At the DFT-PBEsol level, a nanosheet of HfSSe (remark: doubtful) shows a lattice constant b of 18.98 Å.
At the DFT-r2SCAN level, F incorporated on the O sublattice (FO) (next to 1 Ti and 1 W) in TiWO5 (space group Pmn2_1, orthorhombic) (10% F doping) (remark: doubtful) shows a lattice constant b of 3.764 Å and a change in volume per atom of -0.316 %.
According to DFT-PBEsol, Cd incorporated on the Cu sublattice (CdCu) in LiCuBr2 (space group Pmn2_1, orthorhombic) (25% Cd doping) (remark: doubtful) has a lattice constant b of 6.982 Å and a change in volume per atom of 4.718 %.
According to DFT-PBEsol, As incorporated on the Ge sublattice (AsGe) (site 3 of 5) in SiGe (space group Cm, monoclinic) (20% As doping) has a lattice constant b of 3.946 Å, a lattice constant c of 5.538 Å, a mean distance from the doped site to its 4 nearest neighbours of 2.430 Å and a change in volume per atom of -0.261 %.
According to DFT-PBEsol, Co substituting for Cu in AuCuO (space group Cmme) (1 in 8) (remark: doubtful) has a lattice constant b of 7.190 Å.
At the DFT-r2SCAN level, SnMoO5 (space group Pmc2_1, orthorhombic) (remark: doubtful) shows a lattice constant b of 12.02 Å.
According to DFT-PBE, Sn substituting for Ga (4-fold site) in RbGa3 (space group F222) (1 in 18) (remark: doubtful) has a lattice constant b of 9.221 Å and a change in volume per atom of 3.985 %.
According to PBE+D3(BJ), Sb incorporated on the Se sublattice (SbSe) (site 1 of 3) in W2SSe3 (space group Pmn2_1, orthorhombic) (8.33% Sb doping) (remark: doubtful) has a lattice constant b of 12.72 Å.
According to DFT-PBEsol, Ba incorporated on the Cs sublattice (BaCs) in Cs2Hg3S4 (space group Ibam, orthorhombic) (12.5% Ba doping) (remark: doubtful) has a lattice constant b of 11.53 Å.
According to DFT-PBEsol, cadmium metastannate (space group C2/m, monoclinic) has a lattice constant b of 3.244 Å, a lattice constant c of 7.371 Å, a density of 6.808 g/cm³, a mean distance to the nearest neighbour of 2.052 Å, a β of the conventional cell of 106.6 ° and a mean distance from Sn to its 6 nearest neighbours of 2.102 Å. In the lab, CdSnO3 (perovskite type, Pnma) shows a density of 7.615 g/cm³ (X-ray cell volume).
According to DFT-PBE, KLiAu2S2 (space group Amm2, orthorhombic) has a lattice constant b of 5.872 Å, a density of 5.247 g/cm³, a mean distance to the nearest neighbour of 2.513 Å and a mean distance from Li to its 4 nearest neighbours of 2.832 Å.
According to DFT-PBE, Cl incorporated on the O sublattice (ClO) (next to 2 Si) in hafnium silicate (space group Cmmm, orthorhombic) (12.5% Cl doping) (remark: doubtful) has a lattice constant b of 7.635 Å and a mean distance from the doped site to its 2 nearest neighbours of 2.442 Å.
At the DFT-r2SCAN level, Tl3AsSeS2 (space group Cm, monoclinic) (remark: doubtful) shows a lattice constant b of 10.27 Å.
According to DFT-PBEsol, Zn incorporated on the Hg sublattice (ZnHg) (site 2 of 2) in edgarbaileyite (Hg6Si2O7) (1 in every 12 substituted) (remark: doubtful) has a lattice constant b of 7.617 Å.
According to DFT-PBEsol, Fe2TeSO8F2 (space group C2, monoclinic) (remark: not the ground state; doubtful) has a lattice constant b of 7.255 Å.
At the PBE+D3(BJ) level, Sb3As5O12 (space group P1, triclinic) (remark: doubtful) shows a lattice constant b of 5.539 Å.
At the DFT-r2SCAN level, TaNbO5 (space group Pmc21) (remark: doubtful) shows a lattice constant b of 5.578 Å.
At the rev-vdW-DF2 level, Si substituting for Sb (next to 2 Se and 4 Te) in Sb4SeTe5 (space group C2/m) (25% Si) shows a lattice constant b of 4.143 Å, a lattice constant c of 7.189 Å, a mean distance from the doped site to its 6 nearest neighbours of 2.881 Å and a change in volume per atom of -4.871 %.
According to DFT-PBEsol, a nanosheet of germanium monosulfide (remark: doubtful) has a lattice constant b of 3.983 Å.
According to DFT-PBEsol, H incorporated on the O sublattice (HO) (site 1 of 4) in LaYNb2O8 (space group C2, monoclinic) (12.5% H doping) (remark: doubtful) has a lattice constant b of 11.16 Å and a lattice constant c of 5.066 Å.
According to DFT-PBEsol, Pd2Se2TeS (space group P2_1, monoclinic) (remark: doubtful) has a lattice constant b of 8.317 Å.
At the r²SCAN+D3(BJ) level, Br incorporated on the Te sublattice (BrTe) (site 3 of 9) in Bi2Sb4Te9 (space group P1, triclinic) (1 in every 18 substituted) (remark: doubtful) shows a lattice constant b of 10.60 Å and a lattice constant c of 11.44 Å.
According to DFT-PBEsol, PdSeS (space group Pca21) (remark: doubtful) has a lattice constant b of 7.542 Å.
At the DFT-PBEsol level, a nanosheet of molybdenum ditelluride shows a lattice constant b of 6.301 Å, a mean distance to the nearest neighbour of 2.725 Å, a height between the outermost atoms of 4.142 Å and a mean distance from Mo to its 8 nearest neighbours of 2.774 Å.